First-principles data

Ba4Mg3Ag(110) surface [P4/mmm, #123], thickness t = 14.8 Å by r2SCAN => N(E) within ~0.2 eV of EF 0.957 states/eV per atom
CaCu2O3 [Pmmn, #59], Pb incorporated on the Cu sublattice (Pb_Cu), substitution level 1/16 by r2SCAN => average nearest-neighbor distance at the 4-coordinate dopant site 2.339 Å, change in average atomic volume 2.343 %
Co2B [I4/mcm], N substituting for B, 1 in 8 by PBEsol => N(E) within ~0.4 eV of EF 1.031 states/eV per atom, DOS spin polarization near EF -49.82 %, M_tot per cell 15.84 Bohr magnetons, maximum site-projected spin moment 1.096 Bohr magnetons
RuPdP [F-43m], (110) surface, 5.9 Å film by r2SCAN => specific surface energy 1.7 J/m2
Ca2Pd3(100) surface [P4/mbm, #127], thickness t = 3.5 Å by r2SCAN+rVV10+SOC (remark: doubtful) => WF 3.1 eV
ordered Hf0.5Ti0.5Ni(010) surface [P21/m, #11], thickness t = 5.9 Å by HSE06 => calculated Eg 0.0 eV
YAgPd6O8 [Pm-3, #200], N incorporated on the O sublattice (N_O), substitution level 1/16 by r2SCAN+D3(BJ) (remark: doubtful: the moment doesn't fit the electron count, so bands are partly filled on this k-mesh) => calculated E_gap (HOMO-LUMO) 0.000 eV
LiAlO2 [I41/amd], neutral O vacancy, 40-atom cell by HSE06 => calculated largest gap near EF 4.819 eV, calculated E_gap (HOMO-LUMO) 4.819 eV